P(i) diffusion in tungsten disilicide (I4/mmm, No. 139) (on the way P takes a site of Si and pushes that atom out) was studied in PBEsol on rescaled r2SCAN geometries (remark: not checked against measurements; reaching this path from the most stable site may cost more), where its migration barrier for diffusion in three dimensions (without zero-point energy) equals 1.29 eV and its migration barrier for diffusion in three dimensions (with zero-point energy from r2SCAN) equals 1.28 eV. I migration by the interstitial mechanism in RhSi (Pnma) (at rest I takes a site of Si and pushes that atom out) was studied in PBEsol on rescaled r2SCAN geometries (remark: not checked against measurements; the lowest interstitial has a host atom off its site, which may take a high barrier to reach; the small cell strains the interstitial, raising its energy; the small cell strains the saddle, raising its energy; a lower path may have been missed), where its migration barrier for diffusion in three dimensions (without zero-point energy) equals 2.91 eV and its migration barrier for diffusion in three dimensions (with zero-point energy from r2SCAN) equals 2.89 eV. Within r²SCAN, He migration by the interstitial mechanism in W (Pm-3n) (remark: not checked against measurements) is found to have a migration barrier for diffusion in three dimensions (without zero-point energy) of 0.12 eV and a migration barrier for diffusion in three dimensions (with zero-point energy) of 0.09 eV. Within PBEsol on rescaled r2SCAN geometries, He(i) diffusion in vanadium disilicide (P6222, No. 180) (remark: not checked against measurements; reaching this path from the most stable site may cost more) is found to have a migration barrier for diffusion in three dimensions (without zero-point energy) of 0.34 eV and a migration barrier for diffusion in three dimensions (with zero-point energy from r2SCAN) of 0.31 eV. P(i) diffusion in nickel monosilicide (Pnma, No. 62) (at rest P takes a site of Si and pushes that atom out) was studied in r²SCAN (remark: not checked against measurements; the lowest interstitial has a host atom off its site, which may take a high barrier to reach; in the undisturbed crystal it would dissolve less, bind to vacancies much more strongly and perhaps move faster; reaching this path from the most stable site may cost more), where its migration barrier for diffusion in three dimensions (without zero-point energy) equals 1.88 eV and its migration barrier for diffusion in three dimensions (with zero-point energy) equals 1.87 eV. F(i) diffusion in N3Nb4 (I4/mmm, No. 139) (at rest F takes a site of N and pushes that atom out) was studied in PBEsol on rescaled r2SCAN geometries (remark: not checked against measurements; the lowest interstitial has a host atom off its site, which may take a high barrier to reach), where its migration barrier for diffusion in three dimensions (without zero-point energy) equals 3.22 eV and its migration barrier for diffusion in three dimensions (with zero-point energy from r2SCAN) equals 3.24 eV.